First-principles data

## two-atom system of uncharged S and Mn in free space, lowest electronic state found
scalar-relativistic r2SCAN results
HOMO eigenvalue at an interatomic distance of 0.2 Å: -5.10 eV
HOMO eigenvalue at an interatomic distance of 0.25 Å: -3.70 eV
HOMO eigenvalue at an interatomic distance of 0.3 Å: -3.23 eV
HOMO eigenvalue at an interatomic distance of 0.35 Å: -3.02 eV
HOMO eigenvalue at an interatomic distance of 0.4 Å: -3.98 eV
HOMO eigenvalue at an interatomic distance of 0.45 Å: -4.34 eV

## two-atom system of uncharged Na and Zr in free space, lowest electronic state found
scalar-relativistic r2SCAN results
HOMO eigenvalue at an interatomic distance of 0.5 Å: -2.02 eV
HOMO eigenvalue at an interatomic distance of 0.6 Å: -3.54 eV
HOMO eigenvalue at an interatomic distance of 0.7 Å: -3.15 eV
HOMO eigenvalue at an interatomic distance of 0.8 Å: -4.22 eV
HOMO eigenvalue at an interatomic distance of 0.9 Å: -4.14 eV
HOMO eigenvalue at an interatomic distance of 1 Å: -3.51 eV

## isolated neutral Pd–Pd atom pair, lowest electronic state found
scalar-relativistic r2SCAN results
HOMO eigenvalue at an interatomic distance of 0.8 Å: -5.13 eV
HOMO eigenvalue at an interatomic distance of 0.9 Å: -5.14 eV
HOMO eigenvalue at an interatomic distance of 1 Å: -5.32 eV
HOMO eigenvalue at an interatomic distance of 1.1 Å: -5.52 eV
HOMO eigenvalue at an interatomic distance of 1.2 Å: -4.58 eV
HOMO eigenvalue at an interatomic distance of 1.3 Å: -3.80 eV

## two-atom system of uncharged P and Kr in free space, lowest electronic state found
scalar-relativistic r2SCAN results
HOMO eigenvalue at an interatomic distance of 0.5 Å: -2.47 eV
HOMO eigenvalue at an interatomic distance of 0.6 Å: -3.68 eV
HOMO eigenvalue at an interatomic distance of 0.7 Å: -3.53 eV
HOMO eigenvalue at an interatomic distance of 0.8 Å: -3.57 eV
HOMO eigenvalue at an interatomic distance of 0.9 Å: -2.63 eV
HOMO eigenvalue at an interatomic distance of 1 Å: -2.90 eV

## two-atom system of uncharged He and Cr in free space, lowest electronic state found
scalar-relativistic r2SCAN results
HOMO eigenvalue at an interatomic distance of 2 Å: -3.62 eV
HOMO eigenvalue at an interatomic distance of 2.2 Å: -3.69 eV
HOMO eigenvalue at an interatomic distance of 2.4 Å: -3.73 eV
HOMO eigenvalue at an interatomic distance of 2.6 Å: -3.76 eV
HOMO eigenvalue at an interatomic distance of 2.8 Å: -3.78 eV

## two-atom system of uncharged Nb and Sb in free space, lowest electronic state found
scalar-relativistic r2SCAN results
HOMO eigenvalue at an interatomic distance of 2.4 Å: -4.94 eV

## two-atom system of uncharged Cl and Cs in free space, lowest electronic state found
scalar-relativistic r2SCAN results
HOMO eigenvalue at an interatomic distance of 1.2 Å: -2.57 eV
HOMO eigenvalue at an interatomic distance of 1.3 Å: -2.23 eV
HOMO eigenvalue at an interatomic distance of 1.4 Å: -2.66 eV
HOMO eigenvalue at an interatomic distance of 1.5 Å: -2.61 eV
HOMO eigenvalue at an interatomic distance of 1.6 Å: -2.53 eV
HOMO eigenvalue at an interatomic distance of 1.8 Å: -2.99 eV

## two-atom system of uncharged Hf and Re in free space, lowest electronic state found
scalar-relativistic r2SCAN results
HOMO eigenvalue at an interatomic distance of 1.6 Å: -4.13 eV
HOMO eigenvalue at an interatomic distance of 1.8 Å: -4.20 eV
HOMO eigenvalue at an interatomic distance of 2 Å: -3.71 eV

## two-atom system of uncharged B and Ca in free space, lowest electronic state found
scalar-relativistic r2SCAN results
HOMO eigenvalue at an interatomic distance of 0.35 Å: -3.69 eV
HOMO eigenvalue at an interatomic distance of 0.4 Å: -3.75 eV
HOMO eigenvalue at an interatomic distance of 0.45 Å: -4.01 eV
HOMO eigenvalue at an interatomic distance of 0.5 Å: -4.69 eV
HOMO eigenvalue at an interatomic distance of 0.6 Å: -5.15 eV
HOMO eigenvalue at an interatomic distance of 0.7 Å: -4.19 eV

## two-atom system of uncharged Co and Re in free space, lowest electronic state found
scalar-relativistic r2SCAN results
HOMO eigenvalue at an interatomic distance of 0.3 Å: -5.86 eV
HOMO eigenvalue at an interatomic distance of 0.35 Å: -6.09 eV
HOMO eigenvalue at an interatomic distance of 0.4 Å: -5.72 eV
HOMO eigenvalue at an interatomic distance of 0.45 Å: -4.88 eV
HOMO eigenvalue at an interatomic distance of 0.5 Å: -4.59 eV
HOMO eigenvalue at an interatomic distance of 0.6 Å: -4.11 eV

## two-atom system of uncharged S and Ga in free space, lowest electronic state found
scalar-relativistic r2SCAN results
HOMO eigenvalue at an interatomic distance of 0.5 Å: -2.21 eV
HOMO eigenvalue at an interatomic distance of 0.6 Å: -1.37 eV
HOMO eigenvalue at an interatomic distance of 0.7 Å: -2.41 eV
HOMO eigenvalue at an interatomic distance of 0.8 Å: -3.09 eV
HOMO eigenvalue at an interatomic distance of 0.9 Å: -3.56 eV
HOMO eigenvalue at an interatomic distance of 1 Å: -3.94 eV

## two-atom system of uncharged Kr and Hg in free space, lowest electronic state found
scalar-relativistic r2SCAN results
HOMO eigenvalue at an interatomic distance of 2.4 Å: -5.64 eV
HOMO eigenvalue at an interatomic distance of 2.6 Å: -6.03 eV
HOMO eigenvalue at an interatomic distance of 2.8 Å: -6.34 eV
HOMO eigenvalue at an interatomic distance of 3 Å: -6.56 eV
HOMO eigenvalue at an interatomic distance of 3.25 Å: -6.75 eV
HOMO eigenvalue at an interatomic distance of 3.5 Å: -6.87 eV